Calculated properties

## SnSi6C7 (R3m)
DFT (PBEsol) results
harmonic mean of the directional hole effective masses: 0.611 m0

## ZnGa2S4 (R-3m)
MACE-MPA-0+D3(BJ) (machine-learned potential) results
ΔE relative to I-4: 77.34 meV per atom

## Al5P3As2 (R3m), under uniaxial strain of +2% in the [0001] direction
MACE-MPA-0 (machine-learned potential) results
lowest zone-center optical phonon frequency (negative if imaginary): 63.44 cm⁻¹

## hexagonal La2O3
DFT (r2SCAN) results
conduction-band effective mass: 1.31 m0